Computed values

According to r2SCAN on HSE06 geometries, C on O's site next to Nb on Hf's site in monoclinic HfO2 (P21/c) (charge 0, spin 1/2, on the O site with 4 Hf at a mean 2.20 Å, about C1 symmetry, nucleus: Nb with 6 O at 1.95 to 2.30 Å and 1 C at 2.00 Å, part of the defect, 2.0 Å from the atom with the most spin) (remark: this charge is never the stable one) has a ∫(ρ↑ − ρ↓) dV over the atom's Voronoi cell of -0.010 electrons.
At the HSE06 level, a substitutional Nb impurity at the Si site (Nb_Si) in 4H-SiC (P6_3mc) (4H polytype, charge -1, spin 1, on the quasi-cubic site of Si, about C3v symmetry, nucleus: Si with 4 C at 1.84 to 1.92 Å, 2.9 Å from the atom with the most spin, mean of 3 alike) shows a ∫(ρ↑ − ρ↓) dV over the atom's Voronoi cell of 0.036 electrons, a local s-channel spin population (PAW-sphere projection) of 0.005 electrons and a d-projected spin magnetization within the atom's PAW sphere of 0.009 electrons.